Computed values

Q: What does r2SCAN give for U₃Hf₄P₈ [R-3m]?
A: The bulk modulus is 96 GPa.

Q: What does r2SCAN+rVV10, against HSE06's band edges give for the point defect S(Cl) in HfCl₄ (hafnium tetrachloride) [P2/c]?
A: The defect's donor level, below the conduction-band bottom is 3.67 eV.